DFT results

| crystal | case | method | remark | result |
|---|---|---|---|---|
| amorphous SiO2 with 1.4 free OH per nm² | etch step (*O)2SiF2 + HF(g) → (*O)SiF3 + *OH (HF breaking the Si-O back bond, with a neighbouring group of the surface as the proton's relay; once the site has reacted with 1 HF), at the Si that starts bonded to F at 1.58, F at 1.58, O at 1.59 and O at 1.61 Å, whose 1.61 Å bond breaks, 1.45 nm² cell | r2SCAN+rVV10 | one patch of a glass that a learned potential made; one site of one small amorphous model; the surface is metastable, as it has a lower form | vacuum-referenced highest occupied eigenvalue of the slab prior to the step -8.19 eV; vacuum-aligned LUMO level of the starting slab -2.19 eV |
| β-Si₃N₄(0001) functionalized with 6.0 NH₂ and 6.0 NH per square nanometer | reaction Al-N-H* + BCl3 → Al-N-BCl2* + HCl (next cycle's ligand exchange; following N-H* + AlMe3 → N-AlMe2* + CH4 and then N-AlMe2* + NH3 → N-AlMe(NH2)* + CH4 and then N-AlMe(NH2)* + NH3 → N-Al(NH2)2* + CH4; the grafted Al is bonded to one N and two NH2 of the surface), simulation box cross-sectional area: 1.50 nm2 | r2SCAN+rVV10 | - | highest occupied level of the slab relative to the vacuum level after the reaction and removal of any gaseous product -5.27 eV; E_LUMO − E_vac of the slab after reaction, with any gaseous byproduct removed -1.36 eV; Δμ_⊥ per cell after the step vs. the surface before it (positive outward, any gas product removed) -0.69 e Å |
| Ge(100)-2×1 with the dangling bond of every dimer atom saturated by one H | etch step F2(g) → 2 F (together on a further Ge), with the surface's Ge-Ge parted (the first reaction of F2 near the Ge-Ge dimer bond of (*Ge)2(*GeH)GeF), simulation box with 1.28 nm² in-plane area | r2SCAN+rVV10 | its k-points omit Γ, so the gap may be too wide | vacuum-referenced highest occupied eigenvalue of the slab prior to the step -5.22 eV; vacuum-aligned LUMO level of the starting slab -3.83 eV |
| (10-10) face of AlN with one F adsorbed on each topmost Al site and one H on each topmost N site | etch step *Al + *NH2 + HCl(g) → *Al-Cl + NH3(g) (HCl turning NH2 into NH3; once the site has reacted with 1 HCl), simulation box with 0.93 nm² in-plane area | r2SCAN+rVV10 | - | vacuum-referenced highest occupied eigenvalue of the slab prior to the step -8.75 eV; vacuum-aligned LUMO level of the starting slab -3.49 eV |
| Si(100)-2×1 with the dangling bond of every dimer atom saturated by one F | etch step (*Si)2(*SiF)SiF → the surface without it + SiF2(g) (SiF2 leaving, with its neighbour's F; biaxially strained by -2%), simulation box with 1.14 nm² in-plane area | r2SCAN+rVV10 | for the first to leave a perfect terrace; its k-points omit Γ, so the gap may be too wide | highest occupied energy level of the slab relative to vacuum after the reaction step and removal of any gaseous product -6.33 eV; vacuum-referenced energy of the slab's lowest unoccupied state after reaction and desorption of any volatile product -5.44 eV |